{"formula": "R-niobium pentoxide", "case": "-1% uniaxial strain parallel to [001]", "xc": "DFT-PBEsol", "energy relative to the unstrained cell [meV/atom]": 1.021, "uniaxial stress, positive in tension [GPa]": -2.439}
{"formula": "spinel magnesium orthogermanate", "case": "+3% strain along [001], no Poisson relaxation", "xc": "vdW-DF2", "energy relative to the unstrained cell [meV/atom]": 6.752, "uniaxial stress, positive in tension [GPa]": 6.820}